AlB5Sb6 in Pm / r2SCAN+rVV10 / calculated band gap 0.15 eV
AgCu$_5$I$_6$ in Pm, monoclinic / HSE06+D3(BJ) / calculated band gap 2.50 eV
TaNbN2 in P-6, -1.5% biaxial strain in the (0001) plane / LAK / calculated band gap 0.00 eV
ordered ZnSe$_{0.5}$Te$_{0.5}$ in P3m1, trigonal, (10$\bar{1}$0)-plane biaxial strain: +2%, cell clamped out of plane / PBE / calculated band gap 0.28 eV; vs experiment: unstrained ZnSe0.5Te0.5 (alloy, F-43m): band gap 2.12 eV
KSr$_2$AsI$_2$ in P$\bar{6}$m2, hexagonal / PBEsol / calculated band gap 0.97 eV
orthorhombic NiGe in Pnma, orthorhombic, +2.25% shear, axes [001] and [010] / SCAN / calculated band gap 0.00 eV
Y$_2$O$_3$ in R$\bar{3}$, rhombohedral, 2 GPa / PBE / calculated band gap 4.44 eV; vs experiment: Y2O3 (Ia-3) at ambient pressure: band gap 5.6 eV (approximate)
MgCd$_2$O$_3$ in P$\bar{3}$m1, trigonal, (0001)-plane biaxial strain: -2% / HSE06@PBE / calculated band gap 1.91 eV
beta-Ag$_2$Te, (010)-plane biaxial strain: -3% / r2SCAN / calculated band gap 0.00 eV; vs experiment: unstrained Ag2Te (P21/c): band gap 0.06 eV
LiSbO$_2$ in P3m1, trigonal / HSE06@PBE / calculated band gap 1.92 eV
Li$_2$FeO$_3$ in Cmc2$_1$, orthorhombic, (100)-plane biaxial strain: -1% / r2SCAN / calculated band gap 0.70 eV
CoNi$_3$Si$_8$ in Pmmm, orthorhombic / vdW-DF2 / calculated band gap 0.00 eV